Simulation summary

orthorhombic Nb5GaC2 [No. 71], (103) surface plane by r²SCAN => work function Φ 4.60 eV
ScReAl [Imma], (001) surface by r²SCAN => work function Φ 3.84 eV
Cs2ZnTe2 [Ibam] by r²SCAN => E_f -1.09 eV/atom
alpha-ZnP2O6 [C2/c], (110) surface by HSE06, as a correction to r2SCAN (remark: about 2.3 eV more on a face of like energy) => EA (HSE06) 2.16 eV, ionization energy of the lowest-energy surface (HSE06) 9.19 eV